{"formula": "monoclinic HfO2", "sg": "P21/c", "case": "C on O's site next to N on O's site, in its lowest form at each charge", "xc": "HSE", "remark": "not checked against measurements", "ΔE^f (q = +3, E_F = E_v, hydrostatic, ΔV/V_0 = -1.5%) [meV]": 72, "ΔE^f (q = +3, E_F = E_v, hydrostatic, ΔV/V_0 = +1.5%) [meV]": -129, "formation energy at -2% (001) biaxial strain relative to the unstrained crystal, charge state +3, Fermi level at the valence band maximum [meV]": 26, "formation energy at +2% (001) biaxial strain relative to the unstrained crystal, charge state +3, Fermi level at the valence band maximum [meV]": -226, "formation energy change ΔE_form at the VBM for defect charge +3 (uniaxial stress ∥ [100], -1% strain) [meV]": -40, "formation energy change ΔE_form at the VBM for defect charge +3 (uniaxial stress ∥ [100], +1% strain) [meV]": 23}
{"formula": "diamond cubic elemental silicon", "sg": "No. 227", "case": "interstitial magnesium (Mg_i), most stable geometry for each charge state", "xc": "HSE", "ΔE^f (q = +2, E_F = E_v, hydrostatic, ΔV/V_0 = -1.5%) [meV]": 129, "ΔE^f (q = +2, E_F = E_v, hydrostatic, ΔV/V_0 = +1.5%) [meV]": -124, "formation energy at -2% (001) biaxial strain relative to the unstrained crystal, charge state +2, Fermi level at the valence band maximum [meV]": 413, "formation energy at +2% (001) biaxial strain relative to the unstrained crystal, charge state +2, Fermi level at the valence band maximum [meV]": 132, "formation energy change ΔE_form at the VBM for defect charge +2 (uniaxial stress ∥ [110], -1% strain) [meV]": 198, "formation energy change ΔE_form at the VBM for defect charge +2 (uniaxial stress ∥ [110], +1% strain) [meV]": 30}
{"formula": "3C-carborundum", "case": "oxygen–boron defect pair (O_C–B_C), most stable geometry for each charge state", "xc": "HSE", "remark": "not checked against measurements", "ΔE^f (q = +1, E_F = E_v, hydrostatic, ΔV/V_0 = -1.5%) [meV]": 79, "ΔE^f (q = +1, E_F = E_v, hydrostatic, ΔV/V_0 = +1.5%) [meV]": -82, "ΔE_f at -2% biaxial strain in the (001) plane, lowest-energy defect orientation, q = +1, E_F = E_VBM [meV]": 161, "ΔE_f at +2% biaxial strain in the (001) plane, lowest-energy defect orientation, q = +1, E_F = E_VBM [meV]": -42, "formation energy at -1% strain under [110] uniaxial stress relative to the unstrained crystal, charge state +1, energetically most favourable orientation, Fermi level at the valence band maximum [meV]": 85, "formation energy at +1% strain under [110] uniaxial stress relative to the unstrained crystal, charge state +1, energetically most favourable orientation, Fermi level at the valence band maximum [meV]": -30}
{"formula": "wurtzite aluminium nitride", "sg": "No. 186", "case": "boron–boron defect pair (B_Al–B_Al), most stable geometry for each charge state", "xc": "HSE", "remark": "the pair may not be bound; not checked against measurements", "hydrostatic strain-induced shift in formation energy for charge state q = 0 at ΔV/V = -1.5% [meV]": -413, "hydrostatic strain-induced shift in formation energy for charge state q = 0 at ΔV/V = +1.5% [meV]": 400, "ΔE_form (-2% biaxial strain, (001) plane, q = 0) [meV]": -860, "ΔE_form (+2% biaxial strain, (001) plane, q = 0) [meV]": 778, "formation enthalpy change of the defect in charge state 0 with uniaxial loading along [100] to -1% strain, preferred orientation [meV]": -148, "formation enthalpy change of the defect in charge state 0 with uniaxial loading along [100] to +1% strain, preferred orientation [meV]": 142}
{"formula": "diamond (carbon)", "case": "monovacancy (Vac_C), most stable geometry for each charge state", "xc": "HSE", "ΔE^f (q = +1, E_F = E_v, hydrostatic, ΔV/V_0 = -1.5%) [meV]": 24, "ΔE^f (q = +1, E_F = E_v, hydrostatic, ΔV/V_0 = +1.5%) [meV]": -35, "ΔE_f at -2% biaxial strain in the (001) plane, lowest-energy defect orientation, q = +1, E_F = E_VBM [meV]": 28, "ΔE_f at +2% biaxial strain in the (001) plane, lowest-energy defect orientation, q = +1, E_F = E_VBM [meV]": 44, "formation energy at -1% strain under [110] uniaxial stress relative to the unstrained crystal, charge state +1, energetically most favourable orientation, Fermi level at the valence band maximum [meV]": 35, "formation energy at +1% strain under [110] uniaxial stress relative to the unstrained crystal, charge state +1, energetically most favourable orientation, Fermi level at the valence band maximum [meV]": -19}
{"formula": "alpha-Al2O3", "sg": "R-3c", "case": "C on O's site next to a vacancy of O, in its lowest form at each charge", "xc": "HSE", "remark": "the supercell may bias an open shell's anisotropy; not checked against measurements", "ΔE^f (q = +1, E_F = E_v, hydrostatic, ΔV/V_0 = -1.5%) [meV]": 186, "ΔE^f (q = +1, E_F = E_v, hydrostatic, ΔV/V_0 = +1.5%) [meV]": -189, "formation energy at -2% (001) biaxial strain relative to the unstrained crystal, charge state +1, Fermi level at the valence band maximum [meV]": 536, "formation energy at +2% (001) biaxial strain relative to the unstrained crystal, charge state +1, Fermi level at the valence band maximum [meV]": -379, "formation energy at -1% strain under [100] uniaxial stress relative to the unstrained crystal, charge state +1, energetically most favourable orientation, Fermi level at the valence band maximum [meV]": 66, "formation energy at +1% strain under [100] uniaxial stress relative to the unstrained crystal, charge state +1, energetically most favourable orientation, Fermi level at the valence band maximum [meV]": -100}
{"formula": "beta-gallium sesquioxide", "case": "vacancy–germanium defect pair (Vac_O–Ge_Ga), most stable geometry for each charge state", "xc": "HSE", "remark": "not checked against measurements", "ΔE^f (q = +1, E_F = E_v, hydrostatic, ΔV/V_0 = -1.5%) [meV]": -55, "ΔE^f (q = +1, E_F = E_v, hydrostatic, ΔV/V_0 = +1.5%) [meV]": 45, "formation energy at -2% (001) biaxial strain relative to the unstrained crystal, charge state +1, Fermi level at the valence band maximum [meV]": -174, "formation energy at +2% (001) biaxial strain relative to the unstrained crystal, charge state +1, Fermi level at the valence band maximum [meV]": 222, "formation energy change ΔE_form at the VBM for defect charge +1 (uniaxial stress ∥ [100], -1% strain) [meV]": 54, "formation energy change ΔE_form at the VBM for defect charge +1 (uniaxial stress ∥ [100], +1% strain) [meV]": -59}
{"formula": "beta-Si3N4", "sg": "P63/m", "case": "Ge on N's site, in its lowest form at each charge", "xc": "HSE", "remark": "not checked against measurements", "ΔE^f (q = +1, E_F = E_v, hydrostatic, ΔV/V_0 = -1.5%) [meV]": 397, "ΔE^f (q = +1, E_F = E_v, hydrostatic, ΔV/V_0 = +1.5%) [meV]": -393, "formation energy at -2% (001) biaxial strain relative to the unstrained crystal, charge state +1, Fermi level at the valence band maximum [meV]": 1369, "formation energy at +2% (001) biaxial strain relative to the unstrained crystal, charge state +1, Fermi level at the valence band maximum [meV]": -1429, "formation energy at -1% strain under [100] uniaxial stress relative to the unstrained crystal, charge state +1, energetically most favourable orientation, Fermi level at the valence band maximum [meV]": 200, "formation energy at +1% strain under [100] uniaxial stress relative to the unstrained crystal, charge state +1, energetically most favourable orientation, Fermi level at the valence band maximum [meV]": -205}